We ran r2SCAN meta-GGA on an O vacancy with added 2 H near the interface of Al2SiO5 on GaN(0001) (0.8 Å into the amorphous Al2SiO5 from interface 1, the Ga face, (0001), of GaN against Al2SiO5) (remark: one site in one model; not checked against measurements) and found that its binding energy (positive if bound) relative to 2 separate atoms of interstitial H 2.8 Å into the amorphous Al2SiO5 (Fermi level at the CBM of GaN) is 0.39 eV.